Calculated properties

KCo2SbAs in I4mm was studied in PBEsol, where its density of states within about 0.2 eV of the Fermi energy equals 0.445 states/eV per atom.